First-principles data

Ca2SrP2O8 in R-3m, +1.2% uniaxial strain along [0001]
functional: PBEsol+D3(BJ)
volume: 11.4 Å³/atom

ordered Sn0.5Ge0.5 in I-4m2, tetragonal
functional: PBE
volume: 23.8 Å³/atom